Calculated properties

PET-OMat-S (machine-learned potential) gives MnFePd3Ni3 (P-4m2) (-2.4% biaxial strain in the (100) plane, other dimensions held) a ΔE vs. the undeformed cell of 16.98 meV atom⁻¹ and a mean in-plane stress σ∥ (positive = tensile) of -8.853 GPa.
r²SCAN+rVV10 predicts that CoCuSb6 (Pmn21, no. 31) (uniaxial strain ε = +1.5% along [010]) has an average DOS within approximately ±0.4 eV of the Fermi level of 0.474 states/eV per atom.